Calculated properties

Within r2SCAN+rVV10, molybdenum iron boride (Mo2FeB2) (P4/mbm) (+2.4% biaxial strain in the (110) plane) is found to have an electronic DOS in a window of about ±0.2 eV centered on the Fermi energy of 0.483 states/eV per atom, a near-EF spin polarization of 11.24 %, a largest atomic spin magnetic moment of 2.310 Bohr magnetons, a strain-induced change in total energy of 21.39 meV/atom and a mean in-plane normal stress in the tension-positive convention of 13.27 GPa.

Within rMS-RPBEl, Ti2Fe3Al (P4/mmm) (+3% uniaxial strain along [001], other dimensions held) is found to have an electronic DOS in a window of about ±0.2 eV centered on the Fermi energy of 0.724 states/eV per atom, a strain-induced change in total energy of 10.50 meV/atom and a uniaxial stress σ (positive in tension) of 10.01 GPa.

Au4Ag2Cd3 (C2/m) (-2.4% biaxial strain in the (010) plane) was studied in HSE12s, where its electronic DOS in a window of about ±0.2 eV centered on the Fermi energy equals 0.274 states/eV per atom.

Sc5Sb4Se (I4/m) was studied in r2SCAN, where its electronic DOS in a window of about ±0.2 eV centered on the Fermi energy equals 0.261 states/eV per atom.

Within HSE06, La4Ru4AlGa (C2) is found to have an electronic DOS in a window of about ±0.2 eV centered on the Fermi energy of 0.307 states/eV per atom.

PdPt4Ni3 (I4/mmm) (+1.5% biaxial strain in the (110) plane) was studied in HSE06, where its electronic DOS in a window of about ±0.2 eV centered on the Fermi energy equals 0.418 states/eV per atom, its near-EF spin polarization equals -35.01 % and its largest atomic spin magnetic moment equals 1.408 Bohr magnetons.

D1a WNi4 (+1.5% biaxial strain in the (110) plane) was studied in OFR2, where its electronic DOS in a window of about ±0.2 eV centered on the Fermi energy equals 0.960 states/eV per atom.

Within AM05, Ca3Mg3In2Ga (P-62m) (remark: doubtful) is found to have an electronic DOS in a window of about ±0.2 eV centered on the Fermi energy of 0.520 states/eV per atom.